{"formula": "RbYbO2", "sg": "R-3m", "xc": "DD-RSH-CAM", "remark": "4f levels left out", "calculated lowest direct bandgap [eV]": 6.837}